Formula & Space group & System & Functional & Remark & ⁶⁹Ga A-tensor eigenvalue of least magnitude [MHz] & ⁶⁹Ga A-tensor eigenvalue of intermediate magnitude [MHz] & Largest-magnitude principal value of the ⁶⁹Ga hyperfine tensor [MHz] \\
\hline
wurtzite GaN & P63mc & Ir on Ga's site, charge 0, spin 1, about Cs symmetry, nucleus: Ga with 4 N at 1.93 to 1.95 Å, 3.15 Å from the atom with the most spin, mean of 2 alike & HSE06 & the isotropic part lacks core polarization & 5.57 & 8.19 & 9.50 \\
β-Ga$_{2}$O$_{3}$ & No. 12 & titanium incorporated on the gallium sublattice complexed with silicon incorporated on the gallium sublattice, charge +1, spin 1/2, on the Ga site with 4 O at a mean 1.84 Å and the Ga site with 6 O at a mean 2.00 Å, about Cs symmetry, nucleus: Ga with 4 O at 1.82 to 1.86 Å, 3.3 Å from the atom with the most spin, mean of 2 alike & HSE06 & rough, as it's sensitive to the k-mesh; the isotropic part lacks core polarization & 43.0 & 43.7 & 47.6 \\